First-principles data

formula	space group	case	measured	functional	calculated lowest direct bandgap [eV]	median energy of optical excitations [eV]	energy difference ΔE with respect to the unstrained lattice [meV/atom]	average in-plane stress (tensile positive) [GPa]
strontium metatantalate	P4/mmm	+2% (001) biaxial strain	unstrained SrTa2O6 (orthorhombic, Pnma): band gap = 4.4 eV	hybrid DFT (HSE06)	4.140	9.187	14.95	8.762